Calculated properties

Q: What does AM05 give for Lu2CrAlO6 in P4/mmm, No. 123 (remark: not the ground state)?
A: The electron band mass is 0.48 m_0.